DFT results

AM05 gives Ba2SrTi3O9 in Cmmm (-1.2% uniaxial strain along [100]) a mean electron effective mass of 0.54 electron masses.
PBE+D3 predicts that InGa2Al3P6 in P31m has a mean electron effective mass of 0.31 electron masses.
PBEsol gives In5AlP5As in P3m1 (+1.6% uniaxial strain along [1-100]) a mean electron effective mass of 0.05 electron masses.
r2SCAN+D3(BJ) predicts that Hg4Zn4S7Se in P3m1 has a mean electron effective mass of 0.10 electron masses.
PBEsol gives Zn2SSe in P3m1 (-3.6% isotropic strain within the (0001) plane) a mean electron effective mass of 0.13 electron masses.
r²SCAN gives BaSrZr2O6 in P4/mmm a mean electron effective mass of 0.51 electron masses.
r²SCAN gives BaPbSr2Hf4O12 in I4/mmm a mean electron effective mass of 0.80 electron masses.
PBEsol gives LiGaMo2O8 in P-1 (-3.6% isotropic strain within the (010) plane) a mean electron effective mass of 3.49 electron masses.
GLLB-SC gives CuNbO3 in R-3c a mean electron effective mass of 0.77 electron masses.
PBE predicts that Ce2HfO6 in Immm (remark: doubtful) has a mean electron effective mass of 4.58 electron masses.
PBE gives KLi6BiO6 in R-3m (uniaxial strain ε = +1.5% along [1-100]) a mean electron effective mass of 0.50 electron masses.
r²SCAN predicts that Ge9Si in Imm2 (remark: doubtful) has a mean electron effective mass of 0.13 electron masses.
PBE gives In2Ga2AlP5 in R3m (under 1 GPa pressure) a mean electron effective mass of 0.09 electron masses.
RPBE gives Cu2InGaO4 in P-3m1 (remark: doubtful: the gap is so narrow that the bands may be inverted) a mean electron effective mass of 0.42 electron masses.
PBE gives Zn5S3Se2 in R3m (under 1 GPa pressure) a mean electron effective mass of 0.15 electron masses.
GFN1-xTB (tight binding) predicts that InB3N4 in Imm2 has a mean electron effective mass of 0.46 electron masses.